[r2SCAN+D3(BJ)] trigonal HfZrSe3Te [P3m1, trigonal], neutral Hf-on-Zr antisite defect, 24-atom supercell: average nearest-neighbor outward relaxation at the defect site = -0.024 Å, displacement d_max of the most displaced host atom = 0.025 Å
[GGA-PBE] tetragonal MgSnP2 [I-42d, tetragonal], neutral Mg-on-Sn antisite defect, 32-atom supercell: average nearest-neighbor outward relaxation at the defect site = 0.014 Å, displacement d_max of the most displaced host atom = 0.080 Å
[GGA-PBEsol] orthorhombic PtCu3Al8 [C222, orthorhombic], neutral Cu vacancy (site 2 of 3), 36-atom supercell: average nearest-neighbor outward relaxation at the defect site = -0.048 Å, displacement d_max of the most displaced host atom = 0.065 Å
[GGA-PBE] CdZn3O4 [P3m1], neutral Zn vacancy (site 3 of 3), 32-atom cell: average nearest-neighbor outward relaxation at the defect site = 0.207 Å, displacement d_max of the most displaced host atom = 0.238 Å
[PBE+D3(BJ)] triclinic Sb6Se4Te5 [P1, triclinic], neutral Se-on-Te antisite defect (site 5 of 5), 30-atom supercell: average nearest-neighbor outward relaxation at the defect site = -0.086 Å, displacement d_max of the most displaced host atom = 0.116 Å
[GGA-PBEsol] orthorhombic MgCd2ZnO4 [Amm2, orthorhombic], neutral Mg vacancy, 32-atom supercell: average nearest-neighbor outward relaxation at the defect site = 0.332 Å, displacement d_max of the most displaced host atom = 0.382 Å
[GGA-PBE] Ge11C [P3m1], neutral Ge vacancy (site 11 of 11), 36-atom cell: average nearest-neighbor outward relaxation at the defect site = -0.468 Å, displacement d_max of the most displaced host atom = 0.472 Å
[GGA-PBE] monoclinic Al3V3C4O4 [Pm, monoclinic], neutral vanadium vacancy (next to 2 C and 3 O), 28-atom supercell: average nearest-neighbor outward relaxation at the defect site = 0.111 Å, displacement d_max of the most displaced host atom = 0.218 Å
[r2SCAN+D3(BJ)] trigonal PtSeS [P3m1, trigonal], neutral S-on-Se antisite defect (site 2 of 3), 36-atom supercell: average nearest-neighbor outward relaxation at the defect site = -0.031 Å, displacement d_max of the most displaced host atom = 0.075 Å
[LDA] triclinic YScN2 [P-1, triclinic], neutral Sc-on-Y antisite defect (site 2 of 2), 24-atom supercell: average nearest-neighbor outward relaxation at the defect site = -0.058 Å, displacement d_max of the most displaced host atom = 0.061 Å
[r²SCAN] trigonal HfTi2N3 [P-3m1, trigonal], neutral Ti-on-Hf antisite defect, 24-atom supercell: average nearest-neighbor outward relaxation at the defect site = -0.020 Å, displacement d_max of the most displaced host atom = 0.048 Å
[r²SCAN] monoclinic InAl2Sb3 [Cm, monoclinic], neutral Al-on-In antisite defect, 30-atom supercell: average nearest-neighbor outward relaxation at the defect site = -0.123 Å, displacement d_max of the most displaced host atom = 0.124 Å